DFT results

## monoclinic Na<sub>2</sub>MnSiO<sub>4</sub> (space group Pc), substitutional Li on the Na site (site 1 of 2), substitution level 1/8
r2SCAN+rVV10 results
cell spin magnetic moment: 20 Bohr magnetons
maximum atom-resolved spin moment: 4.177 Bohr magnetons

## monoclinic ZnBi<sub>2</sub>F<sub>8</sub> (space group C2/m), substitutional S on the F site (next to 1 Bi and 1 Zn), substitution level 1/32
r2SCAN results
cell spin magnetic moment: 1 Bohr magnetons
maximum atom-resolved spin moment: 0.641 Bohr magnetons

## trigonal MoSSe (space group P3m1), substitutional As on the Se site (site 1 of 3), 8.33% As-doped
TPSS results
remark: doubtful: the moment doesn't fit the electron count, so bands are partly filled on this k-mesh
cell spin magnetic moment: 0.690 Bohr magnetons
maximum atom-resolved spin moment: 0.099 Bohr magnetons

## triclinic NbSe<sub>2</sub>Cl<sub>2</sub> (space group P-1), substitutional Ti on the Nb site, substitution level 1/6
MS0 results
cell spin magnetic moment: 1 Bohr magnetons
maximum atom-resolved spin moment: 0.488 Bohr magnetons

## tetragonal Mg<sub>2</sub>TiO<sub>4</sub> (space group P4<sub>1</sub>22), substitutional Au on the Mg site (4-fold site), substitution level 1/8
LDA results
remark: doubtful: the moment doesn't fit the electron count, so bands are partly filled on this k-mesh
cell spin magnetic moment: 0.787 Bohr magnetons
maximum atom-resolved spin moment: 0.324 Bohr magnetons

## orthorhombic Bi<sub>3</sub>AsS<sub>6</sub> (space group Cmc2<sub>1</sub>), substitutional Sb on the S site (next to 1 As and 3 Bi), substitution level 1/24
r2SCAN+D3(BJ)-ATM results
cell spin magnetic moment: 1 Bohr magnetons
maximum atom-resolved spin moment: 0.307 Bohr magnetons

## cubic KBaCoH<sub>6</sub> (space group F-43m), neutral H vacancy, 36 atoms/cell
r2SCAN results
cell spin magnetic moment: 1 Bohr magnetons
maximum atom-resolved spin moment: 0.597 Bohr magnetons

## MnGa2Se4 (space group I-4), Ag substituting for Mn, 1 in 5
vdW-DF-cx results
cell spin magnetic moment: 19.07 Bohr magnetons
maximum atom-resolved spin moment: 4.349 Bohr magnetons

## tetragonal Ga<sub>6</sub>AlN<sub>7</sub> (space group I-4m2), substitutional C on the N site (site 2 of 4), 14.3% C-doped
AK13 results
remark: doubtful: the moment doesn't fit the electron count, so bands are partly filled on this k-mesh
cell spin magnetic moment: 0.714 Bohr magnetons
maximum atom-resolved spin moment: 0.380 Bohr magnetons

## rhombohedral La<sub>2</sub>ZnCrO<sub>6</sub> (space group R-3), substitutional Al on the Zn site, substitution level 1/4
vdW-DF-cx+U results
cell spin magnetic moment: 9.002 Bohr magnetons
maximum atom-resolved spin moment: 2.795 Bohr magnetons

## orthorhombic Rb<sub>2</sub>Cu<sub>2</sub>TiTe<sub>4</sub> (space group C222), substitutional Sb on the Te site, substitution level 1/16
r2SCAN+rVV10 results
cell spin magnetic moment: 1 Bohr magnetons
maximum atom-resolved spin moment: 0.219 Bohr magnetons

## rhombohedral Ca<sub>2</sub>RuAgO<sub>6</sub> (space group R3), neutral Ca vacancy (site 2 of 2), 40 atoms/cell
MS1 results
cell spin magnetic moment: 2 Bohr magnetons
maximum atom-resolved spin moment: 0.954 Bohr magnetons

## β-CoSO<sub>4</sub>, neutral antisite Co on the S sublattice, 48 atoms/cell
r2SCAN+rVV10 results
remark: not the ground state
cell spin magnetic moment: 27 Bohr magnetons
maximum atom-resolved spin moment: 2.763 Bohr magnetons

## wadsleyite (Mg2SiO4) (space group Imma), Ti substituting for Mg (site 1 of 3), 1 in 8
AK13 results
cell spin magnetic moment: 1.998 Bohr magnetons
maximum atom-resolved spin moment: 1.691 Bohr magnetons

## rhombohedral Y<sub>8</sub>CGe<sub>3</sub>Te<sub>4</sub> (space group R-3m), neutral native Y interstitial, 32 atoms/cell
r2SCAN+rVV10 results
remark: doubtful: the moment doesn't fit the electron count, so bands are partly filled on this k-mesh
cell spin magnetic moment: 1.222 Bohr magnetons
maximum atom-resolved spin moment: 0.183 Bohr magnetons

## CaV2O6 (space group C2/m), Cr substituting for V, 25% Cr
WC results
cell spin magnetic moment: 1 Bohr magnetons
maximum atom-resolved spin moment: 0.884 Bohr magnetons